Calculated properties

Q: What does r2SCAN meta-GGA give for TiTaN2 (space group I41/amd)?
A: The E<sub>form</sub> is -1.5 eV/atom.